{"compound": "ordered Ga₀.₅Al₀.₅As₀.₂₅Sb₀.₇₅", "space_group": "Fmm2, no. 42", "system": "Amm2 atomic arrangement", "method": "DFT-HSE06", "volume per atom [Å³/atom]": 27}